First-principles data

PBEsol predicts that KLaC2O6 (Cm) (-1.5% biaxial strain in the (001) plane) has a longest C–neighbour distance in the first coordination sphere of 1.320 Å and a strain along the (001) plane normal of 1.470 %.
PBEsol gives orthorhombic C3 N4 Nb5 V2 (Imm2, No. 44) a longest C–neighbour distance in the first coordination sphere of 2.199 Å.
PBEsol predicts that monoclinic ordered Ta0.5Nb0.5C (Cm, No. 8) (uniaxial strain ∥ [001]: +1%) has a longest C–neighbour distance in the first coordination sphere of 2.247 Å and a ⟨ε_⊥⟩ of -0.252 %.
PBE gives orthorhombic tungsten hemicarbide a longest C–neighbour distance in the first coordination sphere of 2.133 Å.
PBE predicts that Ge2COS (Cc) (+1.5% biaxial strain in the (001) plane) has a longest C–neighbour distance in the first coordination sphere of 1.894 Å and a strain along the (001) plane normal of -0.301 %.
PBEsol predicts that monoclinic C1 Hf3 N3 Zr1 (Pm, No. 6) (uniaxial strain ∥ [100]: +0.8%) has a longest C–neighbour distance in the first coordination sphere of 2.275 Å and a ⟨ε_⊥⟩ of -0.145 %.
r2SCAN predicts that monoclinic C5 Ge6 Si1 (Cm, No. 8) (at 4 GPa) has a longest C–neighbour distance in the first coordination sphere of 2.184 Å and a volume change of -2.923 %.
PBEsol gives Mn5C2 (C2/c) (-1.5% biaxial strain in the (001) plane) a longest C–neighbour distance in the first coordination sphere of 2.147 Å and a strain along the (001) plane normal of 1.326 %.
PBEsol gives Ti3W3C5 (Cm) (+1.6% biaxial strain in the (001) plane) a longest C–neighbour distance in the first coordination sphere of 2.213 Å and a strain along the (001) plane normal of -0.986 %.
LDA predicts that orthorhombic molybdenum hemicarbide has a longest C–neighbour distance in the first coordination sphere of 2.100 Å.
r2SCAN predicts that Hf2NbTi2C5 (Imm2) (+1% biaxial strain in the (001) plane) has a longest C–neighbour distance in the first coordination sphere of 2.311 Å and a strain along the (001) plane normal of -0.473 %.
PBEsol predicts that monoclinic C5 Ta3 W1 Zr1 (Cm, No. 8) (-0.75% isotropic strain within the (010) plane) has a longest C–neighbour distance in the first coordination sphere of 2.279 Å and a strain along the (010) plane normal of 0.495 %.